Cs6OTeS in P3m1 was studied in r2SCAN+D4, where its CBM effective mass equals 0.42 m0.
Bi4Se3STe2 in Pm was studied in r2SCAN+D3(BJ) (remark: doubtful), where its CBM effective mass equals 0.17 m0.
Within TM, HgCd5Se2Te4 in P3m1 (remark: doubtful: the gap is so narrow that the bands may be inverted) is found to have a CBM effective mass of 0.05 m0.
Pb2CdSnTe4 in R3m was studied in TASK, where its CBM effective mass equals 0.15 m0.
Pb2Sb2O4BrCl in Amm2 was studied in AM05, where its CBM effective mass equals 0.32 m0.
LaInF6 in Fm-3m was studied in PBEsol, where its CBM effective mass equals 0.85 m0.
ScTiNO2 in I2_12_12_1 was studied in PBEsol, where its CBM effective mass equals 0.66 m0.
Within LDA+U, CaTiV2O8 in I-4m2 is found to have a CBM effective mass of 1.19 m0.